Computed values

Calculations on the surface reaction SiH₃N(CH₃)₂* → N(CH₃)₂* + SiH₃* on NiSi(111) (Ni/Si termination) precovered with 0.6 iPr-dad/nm² (1.54 nm² cell, iPr-dad: 1,4-diisopropyl-1,4-diazabutadiene) with harmonic transition-state theory on r²SCAN+rVV10//rev-vdW-DF2 (remark: the same calculation in rev-vdW-DF2 missed its lab check on clean surfaces' barriers; may be too fast, as any rise to the separated fragments isn't counted) yield a base-10 logarithm of the reaction probability per incident gas molecule at 300 °C, if not blocked by the layer of 0.0. With optB88-vdW on rev-vdW-DF2 geometries, we obtain for an ordered monolayer of the carboxylic acid C7H6O2 (R-COOH → RCOO* + ½ H2, R = phenyl) on bare WC(0001), ending in W (3.9 molecules per nm², 2 per cell) (remark: not checked against measurements; a carboxylate has bent over, and binds through its carbon too; a ring has leant over, and binds through its carbons) a SAM formation energy per molecule vs the unfunctionalized surface and gas-phase precursor (negative if exothermic) of -2.87 eV.